First-principles data

crystal, system, theory, remark, result
InGaZnO4 in the amorphous state, "Zn atom (bonded to 4 O; 2.77 Å from the defect) at an O vacancy (charge +2; the missing O was bonded to 1 Ga and 2 Zn; nearest metals Zn at 1.9 Å, Ga at 2.1 Å, Zn at 2.6 Å, Zn at 2.8 Å and Zn at 3.3 Å)", r2SCAN, such values missed their lab check; a learned potential made the glass, ⁶⁷Zn quadrupole coupling C_Q (eQV_zz/h) 11.1 MHz; asymmetry parameter of the nuclear quadrupole interaction 0.59
gaseous GeF(dmamp), name: (1-dimethylamino-2-methyl-2-propoxo)fluorogermanium, ωB97M-V//ωB97X-D3(BJ), not checked against measurements, first vertical ionization energy 8.78 eV; AIE 8.13 eV